## amorphous multicomponent oxide with In, Ga and Zn cations in a mole ratio of 10:1:1, O atom (neighbours In at 2.05 Å (which has 4 O), Zn at 2.08 Å (5 O), In at 2.20 Å (6 O), In at 2.26 Å (6 O); 1.77 Å from the defect) at an O vacancy (charge +2; the missing O was bonded to 4 In; nearest metals In at 2.0 Å, In at 2.2 Å, In at 2.3 Å, In at 2.3 Å and Ga at 3.4 Å)
LAK on r2SCAN geometries results
remark: such values missed their lab check; a learned potential made the glass
nuclear quadrupole coupling constant C_Q of ¹⁷O: -2.34 MHz
quadrupolar asymmetry parameter ηQ: 0.72

## Y-doped wurtzite AlN with Y on 33.3% of cation sites, (0001) film at -3% biaxial strain, one quasi-random Al32Y16N48 cell, lowest unconstrained path found for polarization reversal in 48 formula units
DFT (LDA) results
remark: not checked against measurements; the path passes a structure below both polar states
barrier height for polarization switching: 26.3 meV per formula unit

## ZB GaAs, S–vacancy complex (S_As–V_Ga), in its lowest form at each charge
DFT-HSE06 results
remark: it may have changed its form
charge transition level ε(-1/-2) relative to the VBM at -2% biaxial strain in the (001) plane, most favorable defect orientation: 0.481 eV

## HF2⁻-induced splitting of SiH2(GeH3)-GeH3 (SiGe model cluster) at its Si–Ge bond under aqueous conditions, 4 further explicit waters, etchant at 1 mol/L, associative path
r2SCAN-D4/SMD//B3LYP-D4 results
remark: this method missed its lab check
free energy of the pre-reaction complex with respect to the isolated reactants at 25 °C: 28.8 kJ mol⁻¹
free energy of activation from the separated reactants to the first transition state at 25 °C (Si–F bond formation with 2 hydrogen transfers): 63.2 kJ mol⁻¹
Gibbs free energy at 25 °C of adduct intermediate Int1 referenced to the infinitely separated reactants: 47.7 kJ mol⁻¹
second-intermediate free energy referenced to the free reactants (bond broken, entering group bonded to the centre, 25 °C): 78.5 kJ mol⁻¹
ΔG‡(TS3) relative to separated reactants (Si–F formation + 2 H transfers, 25 °C): 82.7 kJ mol⁻¹
free-energy change for forming the third intermediate (cleaved bond, new group at the reaction centre) from the separated reactants at 25 °C: 64.5 kJ mol⁻¹

## F diffusion along the Σ19 (116)[1-10] symmetric tilt grain boundary in bcc W
DFT-PBEsol results
remark: the same calculation in r2SCAN missed its lab check
energy barrier for migration along [1-10] of the pair formed by F on a W site and a W vacancy: 1.96 eV
energy barrier for migration along [33-1] of the pair formed by F on a W site and a W vacancy: 3.37 eV
activation energy for migration of interstitial F along [1-10]: 0.83 eV
activation energy for migration of interstitial F along [33-1]: 3.21 eV

## Pd_3 cluster on a 1T-HfS2 monolayer, lowest form found, unreacted with the surface
rev-vdW-DF2 results
remark: the same calculation in r2SCAN+rVV10 missed its lab check
energy gain per atom on clustering of isolated adatoms (positive if clustering is favorable): -0.19 eV
formation energy per atom relative to the bulk metal: 0.82 eV
energy released per atom on forming the adsorbed cluster from free gas-phase atoms (positive if exothermic): 3.21 eV

## Ir(111) (clean), band of the antisymmetric Si-C stretch of CH3 bonded to Si (mixed with the rock of CH3 bonded to Si; 2 modes per cell) at the reacting site after the step SiHMe3 → SiMe3* + H*, 1.0 nm² cell
DFT-PBEsol results
remark: such values missed their lab check in r2SCAN+rVV10; the product may have lower forms
intensity-weighted mean harmonic frequency: 648 cm⁻¹

## fluorinated bixbyite In2O3(111), with 10.1 F per nm², recoil ejection of O from the surface, kick along the outward normal to the O atom, which has 4 O-In bonds to the surface and lies 2.36 Å below the highest atom, 1.78 nm² cell at 0 K
DFT-r2SCAN results
mean oxygen-indium bond length to the surface before the kick: 2.20 Å
pre-recoil Bader charge QB of the O that receives the kick: -1.24 e
mean Bader charge on the bonded In neighbors before the kick: 1.97 e

## AlSb (F-43m) with Zn on 1.56% of the Al sites (2.7×10²⁰ cm⁻³), periodic array of neutral dopants, at the undoped r2SCAN+rVV10 lattice, no spin-orbit coupling
DFT-r2SCAN results
remark: the same calculation in HSE06 missed its lab check
computed Eg(charged) − Eg(neutral) for the undoped host with as many holes in jellium: 0.009 eV
optical effective mass of the undoped host with the same number of holes in a jellium background: 0.401 m₀
unscreened plasma energy of the pristine host with as many holes and a uniform compensating background charge: 0.959 eV

## B on Si's site near the interface of pseudomorphic Si0.75Ge0.25 on Si(001), 0.7 Å into the Si from interface 1
TASK results
remark: one site in one model; shallow levels aren't counted
stable charge from the valence band maximum to the conduction band minimum of Si0.75Ge0.25: -1 e

## a-Ga-Zn-O (cation ratio Ga:Zn = 1:1), H atom (neighbours Ga at 1.67 Å (which has 3 O), Ga at 1.79 Å (3 O); nearest O at 2.68 and 2.70 Å) at an O vacancy holding one H (charge 0; as H on metal; the missing O was bonded to 2 Ga and 1 Zn; nearest metals Ga at 1.9 Å, Ga at 2.0 Å, Zn at 3.4 Å, Ga at 3.7 Å and Ga at 3.7 Å)
HSE06 on r2SCAN geometries results
remark: not checked against measurements; a learned potential made the glass; this form is never the stable one in HSE06
isotropic ¹H HFCC: 3.4 MHz
smallest-magnitude eigenvalue of the ¹H hyperfine matrix: 2.1 MHz
middle eigenvalue of the ¹H hyperfine matrix (ordered by magnitude): 2.1 MHz
largest-magnitude principal value of the ¹H hyperfine tensor: 6.0 MHz

## amorphous multicomponent oxide with In, Ga and Zn cations in a mole ratio of 3:1:1, In atom (bonded to 6 O; 2.63 Å from the defect) at an O vacancy holding two H (charge +2; as one H on metal and a hydroxyl; the missing O was bonded to 1 In and 2 Ga; nearest metals Ga at 1.9 Å, Ga at 2.2 Å, In at 2.8 Å, In at 3.4 Å and In at 3.5 Å)
DFT-r2SCAN results
remark: not checked against measurements; a learned potential made the glass; without the cell's charged background, about 0.2 eV higher per unit of positive charge; with the core hole its sign may differ
initial-state contribution to the In 1s binding energy shift from the average over In atoms in the defect-free film: 0.35 eV
change in the atom's initial-state In 1s binding energy on introducing the defect: 0.39 eV